Calculated properties

1. low-density amorphous InGaZnO4 (5.24 g/cm³), Zn atom (bonded to 4 O; 3.31 Å from the defect) at interstitial H (charge -1; as H on metal; nearest metals Zn at 1.6 Å, Zn at 1.7 Å, Ga at 3.0 Å, In at 3.1 Å and Zn at 3.1 Å): LAK on r2SCAN geometries (remark: such values missed their lab check; a learned potential made the glass; usually not the lowest form at this charge; includes a lasting rearrangement of the glass) nuclear quadrupole coupling constant C_Q of ⁶⁷Zn -12.1 MHz
2. amorphous In-Ga-Zn oxide (In:Ga:Zn = 1:1:4), Zn atom (bonded to 3 O at 1.87 to 2.00 Å), defect-free, quenched sample 1: r2SCAN with semicore states (remark: such values missed their lab check; a learned potential made the glass) nuclear quadrupole coupling constant C_Q of ⁶⁷Zn 49.0 MHz
3. amorphous indium gallium zinc oxide with an atomic ratio of In:Ga:Zn = 2:1:3, Zn atom (neighbours O at 1.92 and 1.92 Å; H at 1.55 Å; nearest metal Zn at 2.90 Å; 1.55 Å from the defect) at an O vacancy holding two H (charge 0; as two H on metals; the missing O was bonded to 1 In and 2 Zn; nearest metals Zn at 2.2 Å, In at 2.2 Å, Zn at 2.4 Å, In at 2.9 Å and Zn at 3.2 Å): HSE06 on r2SCAN geometries (remark: such values missed their lab check; a learned potential made the glass) nuclear quadrupole coupling constant C_Q of ⁶⁷Zn 58.5 MHz, electric field gradient asymmetry parameter 0.43
4. amorphous indium gallium zinc oxide with an atomic ratio of In:Ga:Zn = 1:3:6, Zn atom (bonded to 4 O at 1.90 to 2.14 Å), defect-free, quenched sample 4: r2SCAN (remark: such values missed their lab check; a learned potential made the glass) nuclear quadrupole coupling constant C_Q of ⁶⁷Zn 26.9 MHz, electric field gradient asymmetry parameter 0.82
5. indium zinc oxide (amorphous, 1 In per 3 Zn), Zn atom (neighbours O at 1.97, 1.97, 2.00 and 2.04 Å; nearest metal Zn at 2.87 Å; 3.69 Å from the defect) at an O vacancy (charge +2; the missing O was bonded to 3 In and 1 Zn; nearest metals In at 2.0 Å, In at 2.2 Å, In at 2.6 Å, Zn at 2.8 Å and Zn at 2.9 Å): LAK on r2SCAN geometries (remark: such values missed their lab check; a learned potential made the glass; includes a lasting rearrangement of the glass) nuclear quadrupole coupling constant C_Q of ⁶⁷Zn 22.6 MHz, electric field gradient asymmetry parameter 0.82
6. amorphous indium gallium zinc oxide with an atomic ratio of In:Ga:Zn = 1:3:2, Zn atom (bonded to 4 O; 3.05 Å from the defect) at an O vacancy (charge +2; the missing O was bonded to 3 Ga; nearest metals Ga at 1.9 Å, Ga at 1.9 Å, Ga at 2.4 Å, Zn at 2.7 Å and Zn at 3.1 Å): r2SCAN (remark: such values missed their lab check; a learned potential made the glass; the sign means little, as η is near 1) nuclear quadrupole coupling constant C_Q of ⁶⁷Zn -28.5 MHz, electric field gradient asymmetry parameter 0.98
7. amorphous In-Ga-Zn oxide (In:Ga:Zn = 5:1:6), Zn atom (with a share of the trapped electrons; neighbours O at 1.97, 1.97 and 2.00 Å; nearest metal In at 2.56 Å; 2.48 Å from the defect) at an O vacancy holding one H (charge -1; as H on metal; the missing O was bonded to 2 In and 2 Zn; nearest metals Zn at 1.9 Å, In at 2.1 Å, In at 2.1 Å, Zn at 2.5 Å and In at 3.2 Å): LAK on r2SCAN geometries (remark: such values missed their lab check; a learned potential made the glass; it may ionize in a larger cell; metals trap two of the electrons, and in HSE06 such forms are almost never as stable as charge +1; the sign means little, as η is near 1) nuclear quadrupole coupling constant C_Q of ⁶⁷Zn -12.8 MHz, electric field gradient asymmetry parameter 0.81